First-principles data

Calculations on FeB2O4 [I-4] with r²SCAN+U yield a largest local moment of 3.44 μB, a magnetic polarization J of 0.00 T and a magnetic energy difference ΔE = E_other − E_FM (lowest-energy other order) of -14 meV per magnetic atom.

Calculations on GeClF [Pnma, No. 62] with r2SCAN yield a net spin moment of 0.00 Bohr magnetons per atom.